DFT results

second transition state in the aqueous oxidation of the Si-H bond of SiH2(GeH3)-H (a cluster model of SiGe) by ClO⁻, 3 further explicit waters, etchant at 1 mol/L, multistep oxidation; at this point: H-O forms, Si-H breaks and O-Cl breaks by B3LYP-D4/C-PCM => length of the Si–H bond to the leaving group 1.567 angstrom, unsigned wavenumber of the imaginary mode 465 cm^-1
the first transition state in the aqueous oxidation of the Si-H bond of Si(OH)3-H by H2O2 with F⁻, 3 further explicit waters, etchant at 1 mol/L, its parts already together, multistep oxidation; at this point: Si-O forms and 3 H transfers by B3LYP-D4/C-PCM => length of the Si–H bond to the leaving group 1.525 angstrom, unsigned wavenumber of the imaginary mode 544 cm^-1, length of the forming Si–O bond 1.836 angstrom, angle of the bond being formed to the leaving-group bond 176 °
first transition state in the aqueous oxidation of the Si-H bond of SiH(SiH3)2-H (a cluster model of silicon) by HO2⁻, 6 further explicit waters, etchant at 1 mol/L, multistep oxidation; at this point: Si-O forms by B3LYP-D4/C-PCM => length of the Si–H bond to the leaving group 1.489 angstrom, unsigned wavenumber of the imaginary mode 56 cm^-1, length of the forming Si–O bond 2.310 angstrom, angle of the bond being formed to the leaving-group bond 76 °